the reaction SiBr2* → SiBr* + Br* on Si-terminated tetragonal MoSi2(112) was studied in RPBE//rev-vdW-DF2 (remark: not checked against measurements; the surface itself rearranges), where its reaction energy for separately adsorbed reactants and products equals -0.43 eV.
Off-center O on Si's site in CaSi2 (space group R-3m) (the 6c Si site whose nearest neighbor is Si at 2.43 Å) was studied in r2SCAN, where its point-defect relaxation volume from a 192-site supercell calculation equals 1.0 Å3, its separation between the defect atom and its nearest Si neighbour equals 1.74 angstrom, its off-center displacement of the O defect atom equals 1.13 angstrom and its Bader charge on the O point-defect atom equals -1.61 e.
a single Pt atom adsorbed on clean AlN(10-10) was studied in transition-state theory on HSE06//r²SCAN+rVV10 with r²SCAN+rVV10's prefactor (remark: the same calculation in r2SCAN+rVV10 missed its lab check on barriers), where its adatom hop rate per path along the second-easiest diffusion direction at 25 °C equals 9e-18 s⁻¹, its adatom hop rate per path along the second-easiest diffusion direction at 100 °C equals 7.7e-12 s⁻¹, its adatom hop rate per path along the second-easiest diffusion direction at 250 °C equals 4.5e-05 s⁻¹ and its adatom hop rate per path along the second-easiest diffusion direction at 400 °C equals 0.25 s⁻¹.
Within HSE06//r²SCAN+rVV10, the removal of one surface atom as SiH(g) on initially clean Si(111)-(2×2) adatom–rest-atom surface after adsorption of 2.6 H atoms per nm² (periodic surface cell, 1.53 nm² in area) (remark: not checked against measurements; a rebuilt layer, which a real surface needn't reach; an upper bound) is found to have an energy of removal at the most favourable site found, using surface ligands where any are needed of 5.06 eV.
Within rev-vdW-DF2, dissociation of adsorbed CH3C(CH3)N into CH3C(CH2)N* and H* on Si-terminated CoSi2(111) (remark: this method missed its lab check) is found to have a transition-state energy relative to the adsorbed reactant of 1.45 eV.
Within r²SCAN+rVV10, Br adsorbed on clean Ru(0001), coverage 15.9 nm⁻² (periodic surface cell, 0.76 nm² in area) (remark: a rebuilt layer, which a real surface needn't reach) is found to have an initial mean Bader charge of surface Ru later bonded to 1 added Br of -0.06 e, a mean net atomic charge (Bader) after modification, surface Ru with 1 added Br neighbours of 0.14 e, an initial mean bond distance to back-bonded Ru neighbors, intact bonds, for surface Ru that takes up 1 added Br of 2.652 angstrom and an average backbond length to Ru after the modification for surface Ru bound to 1 of the added Br (intact backbonds only) of 2.639 angstrom.
interstitial Cl in amorphous In2O3 (mean over sites, Fermi level at the conduction band minimum, against ½Cl2) was studied in DD-PBE0 (remark: a learned potential made the glass; not checked against measurements), where its defect formation energy, q = -1 equals -0.47 eV.
Within r²SCAN-D4/SMD//B3LYP-D4, the rupture of the Si–O bond of the HSQ model compound SiH2(OSiH3)–OSiH3 by the combined action of HF and H3O⁺ in aqueous media (1 M pre-complexed etchant, +3 explicit H2O, associative route) (remark: this method missed its lab check) is found to have a ΔG(separated reactants → reactant complex) at 25 °C of 37.5 kJ/mol, a ΔG‡(TS1) relative to separated reactants (Si–F formation + 2 H transfers, 25 °C) of 62.9 kJ/mol, a ΔG of the first intermediate (adduct) vs. separated reactants at 25 °C of 54.2 kJ/mol, a free energy of intermediate 2 (an adduct) with respect to the isolated reactants at 25 °C of 43.8 kJ/mol, a ΔG of TS3 vs. separated reactants (Si-O bond breaking, 3 H transfers, 25 °C) of 57.8 kJ/mol and a ΔGPC relative to isolated reactants (T = 25 °C) of 26.8 kJ/mol.
Within HSE06-D3(BJ)//r²SCAN+rVV10 with a ωB97M-V cluster correction, the reaction O-H* + SiH3(NiPr2) → O-SiH2(NiPr2)* + H2 (first ligand exchange) on α-cristobalite SiO2(101) surface with 4.9 single silanol groups/nm² (simulation box cross-sectional area: 1.63 nm2) (remark: r2SCAN+rVV10 missed its lab check on barriers) is found to have a ΔE‡ relative to the adsorbed reactants of 1.74 eV, a saddle-point energy relative to the reactant asymptote of 0.86 eV, a transition-state energy relative to the adsorbed products of 2.47 eV and an overall kinetic barrier (largest E_later − E_earlier over all pairs of states, counting desorption) of 1.74 eV.
Within scalar-relativistic r²SCAN, a free neutral I atom (lowest spin-unrestricted state found) is found to have a net number of unpaired spins of 1 and a highest occupied orbital energy of -7.00 eV.
the cleavage of the Zr–O bond by aqueous HF2⁻ in the ZrF3-OZr(OH)3 cluster model of ZrO2 (3 additional explicit waters, etchant concentration 1 mol/L, via initial coordination of the entering group to the metal) was studied in PBE0-D3(BJ)/SMD//B3LYP-D4 (remark: this method missed its lab check; the change with temperature is unreliable; the metal has fewer neighbors than in many solids, so may react far more easily than its film; the metal may hold too few waters; ωB97M-V's barriers on metals are below measured ones; forms with a further bridge, which can be much lower, were left out), where its base-10 logarithm of the per-bond Eyring rate in s⁻¹ at 80 °C and an etchant concentration of 1 mol L⁻¹ equals 5.3.
Within RPBE on r²SCAN geometries, Mn_Ti at the (001) stacking fault in Si2Ti (space group Fddd) (displacement vector 1/4[110], lattice parameters b < a < c) (remark: not checked against measurements; this method finds another magnetic state) is found to have an E_seg at the site nearest the fault plane, negative for binding of -0.052 eV and an E_seg at the most stable site near the fault, negative for binding of -0.081 eV.
an O vacancy near the interface of amorphous Al2O3 on amorphous InGaZnO4 (6.6 Å into the amorphous InGaZnO4 from interface 2, at a site bonded to 2 Ga + 1 In + 1 Zn) was studied in TASK (remark: one site in one model; a metastable level in HSE06; includes a wider rearrangement of the stack; not converged with the cell's size; the same calculation in HSE06 missed its lab check), where its (+1/0) charge transition level above the VBM of amorphous InGaZnO4 equals 1.45 eV.
Within PBEsol ΔSCF on r²SCAN+rVV10 geometries, a Cl atom (in Cl4Ta; bonded to Ta; accepting an H bond from O) of the adsorbed product of the step O-H* + TaCl5 → O-TaCl4* + HCl on hydroxyl-covered monoclinic HfO2(001) with a bridging OH density of 7.6 × 10¹⁴ cm⁻² (θ = 0.95 nm⁻²) (remark: not checked against measurements; the product may have lower forms) is found to have a Cl 2p3/2 XPS chemical shift from gas-phase TaCl5 (reference averaged over its chemically distinct Cl atoms bonded to Ta) of -2.73 eV.
lone Re atom on a substrate-free pristine 1T-PtSe2 single layer (adsorption site, 48-atom periodic sheet) was studied in r²SCAN+rVV10, where its HOMO level, with the atom-side vacuum level as zero equals -5.22 eV and its lowest unoccupied level relative to vacuum on the atom side equals -4.80 eV.
C6H6 adsorbed on Mo(111) was studied in detailed balance with unit sticking on rev-vdW-DF2 (remark: this method missed its lab check on binding energies), where its log10 of the desorption rate constant in s⁻¹ at 200 °C equals -4.7, its log10 of the desorption rate constant in s⁻¹ at 300 °C equals -1.0 and its log10 of the desorption rate constant in s⁻¹ at 400 °C equals 1.5.
Within scalar-relativistic CCSD(T), an isolated pair of neutral O and Cu atoms (lowest electronic state found, head-on collision, by centre-of-mass energy) (remark: not checked against measurements) is found to have a distance of closest approach at 1 eV of 1.325 angstrom, a distance of closest approach at 3 eV of 1.267 angstrom, a distance of closest approach at 10 eV of 1.144 angstrom, a distance of closest approach at 30 eV of 0.974 angstrom, a distance of closest approach at 100 eV of 0.751 angstrom and a distance of closest approach at 300 eV of 0.559 angstrom.
The Pt_C defect in cubic diamond (C) (defect charge -1, spin moment 3 μB, concentration 1·10²⁰ cm⁻³, RTA solution at T = 300 K, neglecting scattering by free electrons and holes) was studied in HSE06 (partly with r²SCAN force constants) + T-matrix and Boltzmann transport (remark: the same calculation in r2SCAN missed its lab check on dopants that give free carriers; leaves out scattering by the defect's spin or reorientation; from a small supercell, whose images affect the defect strongly), where its frequency up to which the spectral thermal conductivity integrates to 50% of κ_lat equals 13 THz and its MFP at the 50% point of the phonon thermal conductivity accumulation function equals 160 nm.
NiAl (space group Pm-3m) (stoichiometric crystal) was studied in PBEsol + transition-state theory with r²SCAN vibrations (remark: the same calculation in r2SCAN missed its lab check on diffusion in compounds; a lower path may exist), where its Arrhenius activation energy of the Ni net-transport diffusion coefficient (not the tracer one) at 300 °C equals 3.34 eV, its log₁₀(D / cm² s⁻¹) for net Ni transport at 100 °C (non-tracer) equals -45.2, its log₁₀(D / cm² s⁻¹) for net Ni transport at 300 °C (non-tracer) equals -29.4 and its log₁₀(D / cm² s⁻¹) for net Ni transport at 400 °C (non-tracer) equals -25.0.
Bis(cyclopentadienyl)cobalt adsorbed on TiN(111), with a full layer of O in the places of the next N, and H on one O in three (0.93 nm² cell) was studied in r²SCAN+rVV10, where its change in the cell's dipole moment on adsorption (positive if its positive end points outward) equals 0.42 e Å, its work function change upon adsorption equals -0.82 eV, its adsorption-energy ZPE correction equals 0.07 eV and its adsorption entropy ΔS_ads at 250 °C and 1 bar, harmonic approximation equals -186 J/(mol K).
Within RPBE on PBEsol geometries, substitutional Hf on the Cu site at the 1/2⟨110⟩ 60° dislocation in Cu (space group Fm-3m) (Burgers vector b = 1/2⟨110⟩, ξ = ⟨110⟩, glide on (111), linear defect density of 1 per 7.6 Å) (remark: the same calculation in r2SCAN missed its lab check) is found to have a dislocation binding energy Eb (Eb > 0 means attraction) of 0.38 eV.
H2 adsorbed on a full inhibitor layer of ethanol (bound by EtOH + OH* → C2H5O* + H2O; 4.1 per nm²) on OH-terminated amorphous TiO2 (4.1 OH nm⁻²) (lateral cell area 1.46 nm², under 10 Pa of gas) was studied in transition-state theory on HSE06-D3(BJ)//r²SCAN+rVV10 (remark: r2SCAN+rVV10 missed its lab check on layers' densities and losses; one patch of a glass that a learned potential made), where its log10 of the equilibrium fractional coverage by the intact molecule at 250 °C, ignoring reactions equals -7.3.
an isolated pair of neutral P and Ba atoms (lowest electronic state found, the interaction energy over the bare nuclei's repulsion) was studied in scalar-relativistic r²SCAN (remark: not checked against measurements), where its screening function Φ(R = 0.6 Å) equals 0.0437, its screening function Φ(R = 0.7 Å) equals 0.0308, its screening function Φ(R = 0.8 Å) equals 0.0224, its screening function Φ(R = 0.9 Å) equals 0.0171, its screening function Φ(R = 1 Å) equals 0.0133 and its screening function Φ(R = 1.1 Å) equals 0.0101.
The reaction [C6H6N]* + HfCl4 → Cl* + [C6H6N]HfCl3 at a full inhibitor layer of aniline (bound by aniline + OH* → C6H6N* + H2O; 4.3 per nm²), less one molecule per cell, on amorphous InGaZnO4 with 6.9 OH per nm² (1.16 nm² cell, gas at 10 Pa) was studied in transition-state theory on HSE06-D3(BJ)//r²SCAN+rVV10 (remark: not checked against measurements; from a constrained structure, not a true saddle; one patch of a glass that a learned potential made; the slab has a lower form; with estimated vibrations), where its Arrhenius parameter Ea for the rate constant from the adsorbed state at 250 °C equals 0.93 eV, its log10 of the first-order rate constant for reaction of the adsorbed species, in s⁻¹, at 250 °C equals 4.1, its log10(k_rev/s⁻¹) at 250 °C equals 10.8 and its log10 of the reaction probability per surface collision at 250 °C equals -3.3.